Sc6CuP2 (P-62m) | N12 | magnetization M 0.00 μB per atom
SnBi4S7 (P-3m1), +2.4% uniaxial strain along [11-20], other dimensions held | vdW-DF2 | strain energy E_s 3.822 meV atom⁻¹ | σ (uniaxial, tension positive) 1.795 GPa